Calculated properties

- gaseous SiMe3(nPr): PBE0-D3(BJ) shortest Si-C distance, centre to ligand 1.876 Å, longest Si-C bond length, centre to ligand 1.882 Å, q_IAO of the central Si 1.19 e, QTAIM atomic charge q(Si) at the central atom 2.84 e
- SiC in F-43m, in shear on (111) along [1-10], other stresses relaxed: r2SCAN d_min(Si–C) at peak stress (neighbor pairs of the unstrained lattice) 1.84 Å, longest Si-C distance at maximum stress among pairs that are neighbours in the undeformed lattice 1.98 Å
- gaseous SiMe3(CH2tBu)⁺, doublet, cation of: trimethyl(neopentyl)silane: ωB97X-D3(BJ) shortest center-to-ligand Si-C distance 1.842 Å, longest Si–C distance from the central atom to a ligand 2.188 Å, smallest carbon–silicon–carbon angle 97 degrees, ∠(C–Si–C)_max 116 degrees
- gaseous SiEt4⁺, doublet, cation of: tetraethylsilane: ωB97X-D3(BJ) shortest center-to-ligand Si-C distance 1.847 Å, longest Si–C distance from the central atom to a ligand 2.194 Å, smallest carbon–silicon–carbon angle 100 degrees, ∠(C–Si–C)_max 117 degrees